Calculations on orthorhombic BaMgAg (Pnma, no. 62) with rev-vdW-DF2 (remark: doubtful: it includes the strain energy of another functional's geometry) yield a formation energy per atom of -0.3 eV atom⁻¹.
With mBEEF, we obtain for post-perovskite calcium tin oxide (remark: doubtful: it includes the strain energy of another functional's geometry) a formation energy per atom of -2.5 eV atom⁻¹.
With PBEsol, we obtain for monoclinic Sn$_{7}$SiC$_{4}$Ge$_{4}$ (Cm, no. 8) a formation energy per atom of 0.5 eV atom⁻¹.
Calculations on Ga6P2As3Sb (Cm) with PBEsol yield a formation energy per atom of -0.3 eV atom⁻¹.
With HSE06, we obtain for cubic TiRuRhZn (F$\bar{4}$3m, no. 216) (remark: doubtful: it includes the strain energy of another functional's geometry) a formation energy per atom of -0.7 eV atom⁻¹.
Calculations on hexagonal LaCoZn (P$\bar{6}$2m, no. 189) with optPBE-vdW (remark: doubtful: it includes the strain energy of another functional's geometry) yield a formation energy per atom of -0.2 eV atom⁻¹.
Calculations on tetragonal TiW$_{2}$ (I4/mmm, no. 139) with HSE06 (remark: doubtful: it includes the strain energy of another functional's geometry) yield a formation energy per atom of 0.0 eV atom⁻¹.
With PBEsol+D3, we obtain for Li8O2BrCl3 (Amm2) a formation energy per atom of -2.0 eV atom⁻¹.
With PBEsol, we obtain for orthorhombic In$_{3}$La$_{2}$YGa$_{3}$ (Amm2, no. 38) a formation energy per atom of -0.6 eV atom⁻¹.
With r2SCAN+D3(BJ), we obtain for rhombohedral Hf$_{3}$S$_{2}$SeTe$_{3}$ (R3, no. 146) a formation energy per atom of -1.4 eV atom⁻¹.
With PBEsol, we obtain for NaAgF2 (R-3m) a formation energy per atom of -1.8 eV atom⁻¹.
Calculations on Ca2AuAsO6 (C2/m) with r²SCAN yield a formation energy per atom of -2.0 eV atom⁻¹.
Calculations on monoclinic Ni$_{7}$Cu$_{3}$ (C2/m, no. 12) with PET-OMat-S (machine-learned potential) yield a formation energy per atom of 0.0 eV atom⁻¹.
Calculations on MgTaIrZn (F-43m) with PBEsol yield a formation energy per atom of -0.3 eV atom⁻¹.
With TM, we obtain for HfTaSSe3 (Pm) (remark: doubtful: it includes the strain energy of another functional's geometry) a formation energy per atom of -1.2 eV atom⁻¹.
With PBEsol, we obtain for orthorhombic LaRhSn$_{2}$ (Cmcm, no. 63) a formation energy per atom of -0.8 eV atom⁻¹.
With RPA@r2SCAN, we obtain for orthorhombic W$_{2}$Ru$_{2}$CoPdSi$_{6}$ (Fmm2, no. 42) a formation energy per atom of -0.1 eV atom⁻¹.
With SevenNet-l3i5 (machine-learned potential), we obtain for Co2Pd3Ni2 (R3m) a formation energy per atom of 0.1 eV atom⁻¹.
With r²SCAN, we obtain for a sheet of InGa3Te2Se2 (Cm) (1 layer) (remark: doubtful: it includes the strain energy of another functional's geometry) a formation energy per atom of -0.5 eV atom⁻¹.
Calculations on orthorhombic vanadia (Pmmn, no. 59) with r²SCAN yield a formation energy per atom of -2.5 eV atom⁻¹. When it is measured, the formation enthalpy is -1558 kJ/mol (298 K).
With PET-OMAD-S (machine-learned potential), we obtain for orthorhombic Lu$_{4}$CS$_{3}$ (Cmmm, no. 65) a formation energy per atom of -1.6 eV atom⁻¹.
Calculations on Rb2ZrCl6 (I4/m) with MACE-MPA-0+D3(BJ) (machine-learned potential) yield a formation energy per atom of -2.2 eV atom⁻¹.
Calculations on tetragonal MgCuAgGeO$_{4}$ (I$\bar{4}$, no. 82) with r²SCAN yield a formation energy per atom of -1.5 eV atom⁻¹.
Calculations on triclinic Cd$_{2}$SiGeP$_{3}$As (P1, no. 1) with PET-MAD-S 1.6 (machine-learned potential) yield a formation energy per atom of -0.2 eV atom⁻¹.